| Formula | Case | Theory | Remark | Result |
|---|---|---|---|---|
| hydroxylated monoclinic HfO2(-111) with 2.3 terminal OH, 2.3 bridging OH and 2.3 H2O per nm² | etch step *Hf + *OH + HI(g) → *Hf-I + H2O(g) (HI turning OH into H2O), surface unit cell of 1.31 nm² | ωB97M-V//r2SCAN+rVV10 | not checked against measurements | reaction energy (from the separated reactants to the separated products) -0.57 eV; reaction energy (from the separated reactants to the adsorbed products, before desorption) -1.70 eV; desorption energy of the gaseous product 1.12 eV |
| wurtzite AlN with Mg on 8.33% of the cation sites and Si on 8.33% of the cation sites | (0001) film at 0% biaxial strain, one quasi-random Al40Mg4Si4N48 cell | r2SCAN+rVV10 | - | effective coordination number of N 3.8; mean bond length of N 1.880 Å |
| the aqueous cleavage of the Si-N bond of Si(CH2SiH3)(OH)2-NHSiH3 (a cluster model of SiCN) by water (helped by H3PO4) | 3 further explicit waters, etchant at 1 mol/L, associative path | r2SCAN-D4/SMD//B3LYP-D4 | this method missed its lab check; ωB97M-V's Si-N barriers are far below those from measured etch rates | Gibbs energy barrier at 25 °C (largest rise from the reactants or any minimum reached first) 38.7 kJ/mol; log10 of the Eyring rate per bond in s⁻¹ (25 °C, 1 mol/L of etchant) 6.0 |
| bare Mo(110) slab | reaction MoO2(acac)2 → C10H13MoO6* + H* (by C-H scission; MoO2(acac)2 = bis(acetylacetonato)dioxomolybdenum) at a full inhibitor layer of aniline (bound by aniline → C6H6N* + ½ H2; 2.6 per nm²), less one molecule per cell,, 1.54 nm² surface unit cell | rev-vdW-DF2//r2SCAN+rVV10 | not checked against measurements; its electronic state is in doubt | transition-state energy (relative to the separated reactants) -3.79 eV; activation barrier (from the adsorbed state) 1.06 eV; shift of the transition-state energy by the inhibitor (inhibited less uninhibited surface, each at its best site) 2.04 eV |
| amorphous InGaZnO4 of low density (5.53 g/cm³) | Ga atom (bonded to 4 O at 1.82 to 1.88 Å) (the higher in coupling of 2 such), defect-free, quenched sample 1 | DFT-r2SCAN | such values missed their lab check; a learned potential made the glass | quadrupole coupling C_Q of ⁷¹Ga 16.8 MHz; field-gradient asymmetry η 0.64 |
| Ni on Ir(100) in pseudomorphic registry | - | r2SCAN+rVV10 | - | biaxial misfit strain (positive if stretched) (against its own fcc (100)) 10.6 %; biaxial misfit strain (positive if stretched) (against bcc (100) at the same volume per atom) -1.5 % |
| the gas-phase dissociative ionization e⁻ + InH2(NEtMe) → InH(NEtMe) + H⁺ + 2 e⁻ | - | r2SCAN-D4//ωB97X-D3(BJ) | not checked against measurements | thermochemical threshold energy at 0 K 16.50 eV |
| bare NiAl(110) surface | C atom (bonded to 2 H, C and S) of intact adsorbed EtSH, adsorption density 1.08 nm⁻² | r2SCAN on r2SCAN+rVV10 geometries | - | Bader charge of C (ground state) -0.10 e; Bader charge of C (with the core hole, counting its charge) -1.08 e; adsorbate's gain of Bader electrons with the core hole (which overstates the charge transfer) 0.59 |
| gaseous HfCl3 | 10 Pa in N2 diluent (100 Pa) | unimolecular rate theory on ωB97M-V//PBE0-D3(BJ) | this method missed its lab check on main-group rates; spin-contaminated | log10 of an upper bound on the total one-step unimolecular decomposition rate in s⁻¹ (100 °C) -53.6; log10 of an upper bound on the total one-step unimolecular decomposition rate in s⁻¹ (200 °C) -39.5; log10 of an upper bound on the total one-step unimolecular decomposition rate in s⁻¹ (300 °C) -30.4; log10 of an upper bound on the total one-step unimolecular decomposition rate in s⁻¹ (400 °C) -24.1 |
| bare Co(0001) slab | reaction [C4H7O]* + HfCl4 → Cl* + [C4H7O]HfCl3* at a full inhibitor layer of butanal (bound by butanal → C4H7O* + ½ H2; 6.1 per nm²), less one molecule per cell,, 1.47 nm² surface unit cell | optB88-vdW//r2SCAN+rVV10 | not checked against measurements; the reference layer relaxed to a lower form | reaction energy (from the separated reactants to the adsorbed products) -0.98 eV |
| reaction 5/2 [Al(CH3)2Cl]2(g) + 1/2 [RhCl3]2(g) + 3 H2(g) → RhAl(s) + 4 Al(CH3)Cl2(g) + 6 CH4(g) | - | ωB97M(2) with measured sublimation enthalpies and rev-vdW-DF2's formation energy of the solid | the same calculation in ωB97M-V missed its lab check | reaction enthalpy at 298 K -7.54 eV |
| bare W(110) slab | tetrakis(dimethylamido)hafnium adsorbed on a full inhibitor layer of iodoethane (bound by EtI → C2H4* + I* + ½ H2; 2.7 per nm²), 1.48 nm² surface unit cell | r2SCAN+rVV10 | - | shortest distance from the molecule's Hf to an inhibitor's H 3.20 Å; height of the precursor's Hf above the undisturbed layer's top heavy atom 3.4 Å; net Bader charge of the adsorbed molecule -0.01 e |
| α-cristobalite SiO2(101) with 4.9 Q³ silanols per nm² | ordered monolayer of the silanetriol C7H10O3Si (O-H* + R-Si(OH)3 → O-Si(OH)2R* + H2O, R = benzyl) | rev-vdW-DF2 | not checked against measurements; the silanes aren't cross-linked; a small difference, which magnifies errors | reaction energy per added molecule (on going from 2.45 to 4.90 per nm², negative if favourable) -0.7 eV |
| amorphous In-Ga-Zn-O (In:Ga:Zn = 1:1:2) | O atom (neighbours Ga at 1.85 Å (which has 3 O), Zn at 2.00 Å (4 O), Zn at 2.12 Å (5 O), In at 2.26 Å (6 O); 3.03 Å from the defect) at an O vacancy (charge +1; the missing O was bonded to 2 In, 1 Ga and 1 Zn; nearest metals Ga at 1.9 Å, In at 2.1 Å, Zn at 2.5 Å, In at 2.7 Å and Ga at 3.0 Å) | LAK on r2SCAN geometries | not checked against measurements; a learned potential made the glass; this form is never the stable one in HSE06 | isotropic ¹⁷O hyperfine coupling -40.0 MHz; principal ¹⁷O hyperfine value (smallest in size) -31.3 MHz; principal ¹⁷O hyperfine value (middle in size) -31.6 MHz; principal ¹⁷O hyperfine value (largest in size) -57.0 MHz |
| single Ru atom on freestanding 1H-MoSe2 monolayer with one Se vacancy in the top Se layer | relaxed adsorption configuration, approached from below | r2SCAN+rVV10 | this method missed its lab check | height above the sheet's mid-plane -2.75 Å |
| NH adsorbed on TiN(111), with a full layer of NH in the places of the next N | intact molecule, surface coverage 1.08 nm^-2 | RPBE | an idealized termination; a bond of the surface opens | shortest bond from adsorbate N to surface Ti 1.72 Å |